Simulation summary

Crystal  Space group  Case  Functional  r2SCAN+U direction-averaged lattice thermal conductivity κL at 300 K [W/mK]  r2SCAN+U BTE phonon thermal conductivity κph in the direction of poorest heat conduction at 300 K [W/mK]  Ratio of maximum to minimum directional lattice thermal conductivity at 300 K from the Boltzmann transport equation with r2SCAN+U  Mean phonon Γ/ω at 300 K (r2SCAN+U BTE) [%]  Coherence fraction κC/κL at 300 K (r2SCAN+U, BTE) [%]
hexagonal CuCo2AuO4  P-6m2, hexagonal  temperature: 300  Boltzmann equation in r2SCAN+U  65.7  35.20  2.30  1.15  0.12
NiO2  Fd-3m  temperature: 300  Boltzmann equation in r2SCAN+U  96.0  96.01  1.00  0.20  1.00